Simulation summary

Mg3MnNi2 [Fd-3m, #227] by r2SCAN (remark: the magnetic order is undecided) => largest atomic magnetic moment 3.39 μB, Js 0.48 T, spin polarization ratio at the Fermi energy (absolute value) 15 %, energetic preference for ferromagnetism over the lowest-lying alternative ordering 2 meV per magnetic atom
MoRh6Sn [P4/mmm], (111) surface by r2SCAN => WF 4.5 eV
SrCu2O2 [I41/amd, #141], (100) facet by r²SCAN+rVV10 => electron affinity at the semilocal level 1.75 eV, semilocal IP 3.78 eV
MgZnSe2 [P-4m2, #115], start: r²SCAN by G0W0 from r²SCAN => minimum direct G0W0 band gap (r2SCAN starting point) 3.58 eV, difference between the direct and fundamental band gaps (G0W0 from r2SCAN) 0.00 eV
Bi7InTi16O44 [P1, #1] by r²SCANh => ΔEf -2.8 eV atom⁻¹
Cu2MnAl Heusler alloy [Fm-3m] by r2SCAN => magnetization M 0.9 μB per atom [experiment: saturation moment per atom = 1 μB (extrapolated to 0 K)]
CrPd6Te2 [I-4m2] by r2SCAN => largest atomic magnetic moment 3.49 μB, Js 0.00 T, spin polarization ratio at the Fermi energy (absolute value) 0.00 %, energetic preference for ferromagnetism over the lowest-lying alternative ordering -53 meV per magnetic atom
Laves phase Ti2Ni3Si, (11-22) facet by r2SCAN => surface formation energy 2.4 J/m^2
Cr8Hf7ZrF48 [I4/mmm] by r²SCAN+U => V/N 17 Å³/atom
Ti4NiBi2 [I4/mcm, #140], (110) facet by RPBE => RPBE-calculated oxygen adsorption energy ΔE_O* -2.718 eV, energy of adsorption of OOH (GGA-RPBE) 2.84 eV, E_ads(O) − E_ads(OOH) (RPBE) -5.56 eV
Y2C3 [I-43d] by r2SCAN => ρ 5.07 g/cm3, energy relative to competing phases 70 meV per atom, cohesive energy (E_coh) 6.61 eV atom⁻¹, Fermi-level density of states 0.24 per eV per atom [experiment: density = 5.09 g/cm³ (Pu2C3 type, X-ray density; prepared at 70 kbar, 1300 C, X-ray diffraction)]
In7GaSb8 [F-43m, #216] by r²SCAN+rVV10 => ρ 5.66 g/cm3, energy relative to competing phases 7 meV per atom, cohesive energy (E_coh) 2.94 eV atom⁻¹